Simulation summary

Compound	Symmetry	System	Functional	Remark	Result	experiment
LaRuSn	Pnma	-	DFT-r2SCAN	-	v$_{F}$ 3.11 10⁵ m/s	-
CaHfN2	P4/nmm	no spin	DFT-r2SCAN	-	heat of formation -1.6 eV atom⁻¹	-
Rh$_6$PaAs$_4$	#187	-	DFT-PBE	-	net magnetization 0.0 μB per atom	-
Rh$_{2}$FeIn	Fm$\bar{3}$m, no. 225	-	DFT-r2SCAN	-	net magnetization 1.1 μB per atom	-
Pd$_{3}$IrTe$_{4}$	P$\bar{3}$m1, no. 164	wavelength: 633, thickness: 10	r2SCAN, from the optical spectrum	-	free-carrier plasma energy 4.45 eV	-
NaGe$_{2}$N$_{3}$	Imm2, no. 44	gap: HSE06, wavelength: 589, thickness: 500	r2SCAN with independent particles and HSE06's gap	-	polarization anisotropy of the absorption onset 1.41 eV; linear absorption coefficient at a wavelength of 589 nm 0.00 per μm; maximum theoretical power conversion efficiency (PCE) of a solar absorber layer 500 nm thick 5.6 %; independent-particle electronic dielectric constant 4.49	-
LiInSiSe$_{4}$	P222$_{1}$, no. 17	-	r2SCAN+rVV10	-	heat of formation -0.7 eV atom⁻¹	-
Sr$_{2}$SnB$_{6}$S$_{12}$	Cc, no. 9	-	DFT (LDA)	-	cell volume per atom 20 Å^3/atom	-
LaO(IO$_{3}$)	Cc, no. 9	-	DFT-HSE06	-	computed minimum direct energy gap 3.55 eV; computed band gap including spin-orbit coupling 3.25 eV	-
SnPO3F	Pnma	-	r2SCAN+rVV10	-	density 3.82 g/cc; energy above the convex hull of competing phases 30 meV atom⁻¹; cohesive energy per atom 4.99 eV atom⁻¹	-
YZrSb	P4/nmm, no. 129	-	r2SCAN+rVV10	the magnetic order is undecided	net magnetization 0.2 μB per atom	-
Rh$_{2}$PbBi	P$\bar{6}$m2, no. 187	-	DFT-r2SCAN	-	computed E$_{g}$ 0.0 eV	-
Zn$_{3}$SiO$_{5}$	P1, no. 1	-	DFT-HSE06	-	cell volume per atom 13 Å^3/atom	-
Cu$_{3}$TaTeSe$_{3}$	R3m, no. 160	-	DFT-HSE06	-	computed E$_{g}$ 2.2 eV	-
SrNiAl$_{2}$O$_{6}$	P$\bar{3}$1m, no. 162	-	r2SCAN+U	-	heat of formation -2.6 eV atom⁻¹	-
GaBr$_{3}$Cl$_{6}$	R$\bar{3}$, no. 148	-	rev-vdW-DF2	-	density 3.12 g/cc; energy above the convex hull of competing phases 53 meV atom⁻¹	-
Li5PdSe	P4/mmm	-	DFT-r2SCAN	-	cell volume per atom 16 Å^3/atom	-
Pb$_{4}$Se$_{3}$Cl$_{2}$	P$\bar{3}$m1, no. 164	-	r2SCAN+rVV10, averaged at 300 K	-	average effective mass of holes 0.55 m_0	-
Li$_{2}$MoO$_{3}$(TeO$_{3}$)	P$\bar{3}$, no. 147	-	r2SCAN+rVV10	with a line 90% as strong at 387 cm⁻¹	dominant Raman peak position (120–400 cm⁻¹ window) 237 cm-1	-
SrMgIn$_{3}$	I$\bar{4}$m2, no. 119	-	r2SCAN, from the optical spectrum	-	free-carrier plasma energy 4.26 eV	-
Te2IBr	C2/m	-	HSE06+D3	-	net magnetization 0.0 μB per atom	-
Pd2CuSn	I4/mmm	-	DFT-r2SCAN	-	heat of formation -0.4 eV atom⁻¹	-
RbAu3Te2	P-3m1	-	r2SCAN+rVV10	-	density 8.07 g/cc; energy above the convex hull of competing phases 60 meV atom⁻¹; cohesive energy per atom 3.22 eV atom⁻¹	-
zinc azide (Zn(N$_{3}$)$_{2}$)	I$\bar{4}$2d, no. 122	-	DFT-r2SCAN	-	ε$_{∞}$ 2.41; frequency of the lowest Γ-point optical mode -24 cm-1; frequency of the highest optical mode at the Γ point (LO–TO splitting included) 2308 cm-1	-
Ca$_{2}$MgMoO$_{6}$	P2$_{1}$/c, no. 14	-	r2SCAN+U	-	heat of formation -2.9 eV atom⁻¹	-
yttrium oxide (Y$_{2}$O$_{3}$)	R$\bar{3}$c, no. 167	-	PBE0	-	DFT-PBE0 energy gap E$_{g}$ 6.77 eV	Y2O3 (Ia-3): band gap 5.6 eV (approximate)
LiNbRhAl	F-43m	start: r²SCAN	G0W0@r2SCAN	-	minimum over k of E$_{c}$(k) − E$_{v}$(k) in r2SCAN-based G0W0 1.15 eV; r2SCAN-based G0W0 direct–fundamental gap difference 0.71 eV	-
Pb$_{2}$SiSe$_{4}$	Pnma, no. 62	-	r2SCAN+rVV10	-	lowest optical phonon frequency -51 cm-1; frequency of the highest optical mode at the Γ point (LO–TO splitting included) 456 cm-1	-
lanthanum nickel carbide (LaNiC$_{2}$)	Amm2, no. 38	-	DFT-r2SCAN	-	intrinsic resistivity at 300 K 79 micro-ohm cm	-
sodium tetrafluoroborate (NaBF$_{4}$)	I4$_{1}$/a, no. 88	-	DFT-r2SCAN	-	computed minimum direct energy gap 9.18 eV	-
ferroelectric lithium tantalate	R3c, no. 161	-	r2SCAN, harmonic	-	lowest zone-centre optical mode frequency calculated with r2SCAN (negative if imaginary) 145 cm-1; r2SCAN maximum zone-center phonon frequency without the nonanalytic correction 917 cm-1; r2SCAN frequency of the softest cell-doubling mode (imaginary shown as negative) 76 cm-1; r²SCAN minimum phonon frequency (negative if imaginary, otherwise set to 0) 0 cm-1; maximum phonon energy ħω_max (r²SCAN) 917 cm-1; r²SCAN mean phonon frequency 374 cm-1	-
CsCd$_{4}$As$_{3}$	P4/mmm, no. 123	-	r2SCAN+rVV10	-	net magnetization 0.0 μB per atom	-